compound  symmetry  case  method  remark  wind effective valence times resistivity, K, with the current parallel to the atomic jump (negative sign for a wind force along the electron flow) [micro-ohm cm]
ruthenium  No. 194  hop of a single Nb impurity into an adjacent Ru vacancy, d = 2.7 Å, Δ(x, y, z) = (1, 1, 0) in fractional coordinates  LAK + a wind-force scattering model  the same calculation in r2SCAN missed its lab check; its sign is often wrong in transition metals  119